First-principles data

r²SCAN gives TaRhAu2 in I-4m2 a density of states at the Fermi energy including spin-orbit interaction of 0.52 per eV per atom.